First-principles data

Within GGA-PBEsol, a (10-10)-oriented Hf2TiC3 surface (P-3m1) (thickness t = 8.3 Å) is found to have a work function of 3.68 eV.